Computed values

Task: estimate the GGA-PBEsol result for Rb2Li2ThO4 in C2/m (+2.25% biaxial strain in the (010) plane).
Answer: lowest optical phonon at the zone centre (negative if imaginary) 35.30 cm⁻¹, mean electronic relative permittivity 3.438 and long-wavelength refractive index (mean over directions) 1.854

Q: What does MACE-MPA-0 (machine-learned potential) give for tetragonal Sc6CuAuIn4 in I4/mmm (-3% biaxial strain in the (001) plane)?
A: The lowest optical phonon at the zone centre (negative if imaginary) is 39.27 cm⁻¹.

Q: What does HSE give for cubic AuCuZnAl in F-43m?
A: The lowest optical phonon at the zone centre (negative if imaginary) is 97.44 cm⁻¹.

Q: What does PET-OMAD-S (machine-learned potential) give for Mo2Si in I4/mcm (+5.4% shear strain between [100] and [001])?
A: The lowest optical phonon at the zone centre (negative if imaginary) is 159.8 cm⁻¹.

Q: What does GGA-PBEsol give for L12 Ni3Sn (-0.8% uniaxial strain along [001])?
A: The lowest optical phonon at the zone centre (negative if imaginary) is 146.4 cm⁻¹.

Task: estimate the GGA-PBEsol result for B2 CoFe in Pm-3m (+1.2% biaxial strain in the (110) plane).
Answer: lowest optical phonon at the zone centre (negative if imaginary) 238.3 cm⁻¹

Task: estimate the r²SCAN+D3(BJ) result for trigonal tantalum dioxide in P-3m1.
Answer: lowest optical phonon at the zone centre (negative if imaginary) 320.7 cm⁻¹

Q: What does GGA-PBEsol give for tetragonal ordered Ge0.25Si0.75 in P-4m2 (+0.75% biaxial strain in the (001) plane)?
A: The lowest optical phonon at the zone centre (negative if imaginary) is 117.3 cm⁻¹, the lattice thermal conductivity across the c axis at 300 K is 75.05 W/(m K) and the mean lattice thermal conductivity at 300 K with a single isotope of each element is 77.92 W/(m K).
Measurements on Ge0.25Si0.75 (alloy, amorphous) find a thermal conductivity of 0.76 W/(m K) (298 K, sputtered film, out-of-plane).

Task: estimate the r²SCAN+D3(BJ) result for rhombohedral TiSHI in R3m.
Answer: lowest optical phonon at the zone centre (negative if imaginary) 132.1 cm⁻¹

Task: estimate the PET-OMAD-S (machine-learned potential) result for orthorhombic AgAl3 in Pmmm (on the lattice of NiAl3).
Answer: lowest optical phonon at the zone centre (negative if imaginary) 153.2 cm⁻¹

Task: estimate the GGA-PBEsol result for orthorhombic LuNbGe4 in Amm2 (remark: doubtful: it relaxed to a cell whose proportions differ from the given one's by over 8%).
Answer: lowest optical phonon at the zone centre (negative if imaginary) 87.95 cm⁻¹

Q: What does GGA-PBEsol give for rhombohedral Cu3NbSeTe3 in R3m?
A: The lowest optical phonon at the zone centre (negative if imaginary) is 63.24 cm⁻¹, the mean electronic relative permittivity is 10.06 and the long-wavelength refractive index (mean over directions) is 3.172.